Computed values

## corundum (Al₂O₃), Zn_Al defect, charge 0, spin 1/2, about C1 symmetry, nucleus: O with 3 Al at 1.83 to 1.92 Å and 1 Zn at 1.94 Å, 2.71 Å from the atom with the most spin
r2SCAN on HSE06 geometries results
electric quadrupole interaction constant eQV_zz/h of O-17: 2.49 MHz
N↑ − N↓ in the atom's Voronoi cell: 0.061 electrons

## bixbyite In₂O₃, Mg_In defect, charge +1, spin 1, on the In site with 6 O at a mean 2.19 Å, about C1 symmetry, nucleus: O with 1 Mg at 2.08 Å and 3 In at 2.19 to 2.32 Å, 3.39 Å from the atom with the most spin
r2SCAN on HSE06 geometries results
remark: a lower, rearranged state exists
electric quadrupole interaction constant eQV_zz/h of O-17: -3.78 MHz
N↑ − N↓ in the atom's Voronoi cell: 0.262 electrons

## α-quartz SiO2 (P3221), B on Si's site next to Ge on Si's site, charge +1, spin 1, about C1 symmetry, nucleus: O with 1 B at 1.45 Å and 1 Si at 1.68 Å, 2.36 Å from the atom with the most spin
r2SCAN on HSE06 geometries results
remark: HSE06, which gave the structure, may spread the hole too far
electric quadrupole interaction constant eQV_zz/h of O-17: 7.92 MHz
N↑ − N↓ in the atom's Voronoi cell: 0.470 electrons

## m-HfO₂, Feᵢ defect, charge -1, spin 1/2, about C1 symmetry, nucleus: O with 4 Hf at 2.18 to 2.26 Å and 1 Fe at 2.20 Å, 2.2 Å from the atom with the most spin
r2SCAN on HSE06 geometries results
electric quadrupole interaction constant eQV_zz/h of O-17: -1.18 MHz
N↑ − N↓ in the atom's Voronoi cell: 0.030 electrons

## HfSiO₄ (No. 141), Si_Hf defect, charge -1, spin 1/2, about C1 symmetry, nucleus: O with 2 Si at 1.67 to 1.78 Å and 1 Hf at 2.22 Å, 1.78 Å from the atom with the most spin
r2SCAN on HSE06 geometries results
electric quadrupole interaction constant eQV_zz/h of O-17: 4.16 MHz
N↑ − N↓ in the atom's Voronoi cell: 0.030 electrons

## ordered Hf₀.₅Zr₀.₅O₂ (No. 7), Cu_Hf defect, polar orthorhombic phase, Hf and Zr in alternate (001) planes, charge +2, spin 3/2, about C1 symmetry, nucleus: O with 2 Hf at 2.09 to 2.14 Å, 1 O at 2.19 Å and 1 Zr at 2.19 Å, 5.66 Å from the atom with the most spin
r2SCAN on HSE06 geometries results
remark: a lower, rearranged state exists
electric quadrupole interaction constant eQV_zz/h of O-17: -4.87 MHz
N↑ − N↓ in the atom's Voronoi cell: 0.356 electrons

## MgO, C_O defect, charge +3, spin 1/2, about Cs symmetry, nucleus: O with 6 Mg at 1.99 to 2.15 Å, 3.94 Å from the atom with the most spin, mean of 2 alike
r2SCAN on HSE06 geometries results
remark: this charge is never the stable one
electric quadrupole interaction constant eQV_zz/h of O-17: -0.43 MHz
N↑ − N↓ in the atom's Voronoi cell: 0.002 electrons

## rutile TiO2 (P42/mnm), Ga on Ti's site, charge +1, spin 1, about Cs symmetry, nucleus: O with 3 Ti at 1.92 to 2.02 Å, 2.75 Å from the atom with the most spin, mean of 4 alike
r2SCAN on HSE06 geometries results
electric quadrupole interaction constant eQV_zz/h of O-17: 1.35 MHz
N↑ − N↓ in the atom's Voronoi cell: 0.028 electrons

## ZnO, V_O–V_Zn center, charge +2, spin 1, about Cs symmetry, nucleus: O with 4 Zn at 1.95 to 1.98 Å, 3.04 Å from the atom with the most spin, mean of 2 alike, the lower in isotropic coupling's size of 2 such
r2SCAN on HSE06 geometries results
electric quadrupole interaction constant eQV_zz/h of O-17: -0.67 MHz
N↑ − N↓ in the atom's Voronoi cell: 0.040 electrons

## m-ZrO₂, As_Zr defect, charge -2, spin 1/2, about C1 symmetry, nucleus: O with 3 Zr at 2.06 to 2.17 Å, 3.34 Å from the atom with the most spin
r2SCAN on HSE06 geometries results
remark: this charge is never the stable one; the sign means little, as η is near 1
electric quadrupole interaction constant eQV_zz/h of O-17: -0.59 MHz

## InGaZnO₄ (No. 10), Ga_Zn–Zn_Ga center, Ga and Zn ordered in rows, charge +1, spin 1/2, about C1 symmetry, nucleus: O with 1 Ga at 1.95 Å and 2 Zn at 2.04 to 2.07 Å, with the most spin
r2SCAN on HSE06 geometries results
electric quadrupole interaction constant eQV_zz/h of O-17: -6.41 MHz
N↑ − N↓ in the atom's Voronoi cell: 0.498 electrons

## rutile GeO₂ (No. 136), N_O–V_O center, charge +2, spin 1/2, about C2v symmetry, nucleus: O with 3 Ge at 1.88 to 1.92 Å, 2.58 Å from the atom with the most spin, mean of 4 alike
r2SCAN on HSE06 geometries results
electric quadrupole interaction constant eQV_zz/h of O-17: 7.46 MHz
N↑ − N↓ in the atom's Voronoi cell: 0.026 electrons

## 4H-SiC (No. 186), B_C–Oᵢ center, 4H polytype, charge 0, spin 1/2, on the hexagonal site of C, about Cs symmetry, nucleus: O with 1 B at 1.40 Å and 2 Si at 1.63 to 1.85 Å, part of the defect, 1.4 Å from the atom with the most spin
r2SCAN on HSE06 geometries results
remark: this charge is never the stable one
electric quadrupole interaction constant eQV_zz/h of O-17: 5.50 MHz
N↑ − N↓ in the atom's Voronoi cell: 0.094 electrons

## β-Ga₂O₃, N_O–N_O center, charge -1, spin 1/2, on the O site with 3 Ga at a mean 1.87 Å and the O site with 3 Ga at a mean 1.87 Å, about C2h symmetry, nucleus: O with 3 Ga at 1.86 to 1.94 Å, 3.07 Å from the atom with the most spin, mean of 4 alike
r2SCAN on HSE06 geometries results
remark: this charge is never the stable one
electric quadrupole interaction constant eQV_zz/h of O-17: 5.09 MHz
N↑ − N↓ in the atom's Voronoi cell: 0.006 electrons

## cubic Y2O3 (Ia-3), vacancy of Y, charge -2, spin 1/2, on the Y site with 6 O at a mean 2.28 Å, about C1 symmetry, nucleus: O with 3 Y at 2.15 to 2.20 Å, 3.2 Å from the atom with the most spin
r2SCAN on HSE06 geometries results
remark: this charge is never the stable one
electric quadrupole interaction constant eQV_zz/h of O-17: -1.84 MHz
N↑ − N↓ in the atom's Voronoi cell: 0.043 electrons

## Si, V_Si–Oᵢ center, charge +1, spin 1/2, about C2v symmetry, nucleus: O with 2 Si at 1.71 Å, part of the defect, 3.23 Å from the atom with the most spin
r2SCAN on HSE06 geometries results
electric quadrupole interaction constant eQV_zz/h of O-17: -6.53 MHz
N↑ − N↓ in the atom's Voronoi cell: 0.063 electrons